Computed values

formula; symmetry; case; functional; remark; result
As2Se3; C2/m, No. 12; tin-on-selenium substitution (SnSe), Wyckoff position 4i, 3-fold coordinated by As, average bond length 2.64 Å; r2SCAN+rVV10; -; "distance from the Sn atom to its nearest neighbour, As (charge 0) 2.74 Å; displacement of the Sn atom from the lattice site (charge 0) 0.18 Å; distance from the Sn atom to its nearest neighbour, As (charge -2) 2.70 Å; displacement of the Sn atom from the lattice site (charge -2) 0.24 Å"
zinc blende AlAs; -; tin-on-aluminum substitution (SnAl); r2SCAN; this charge state isn't settled; "distance from the Sn atom to its nearest neighbour, As (charge 0) 2.64 Å; displacement of the Sn atom from the lattice site (charge 0) 0.17 Å"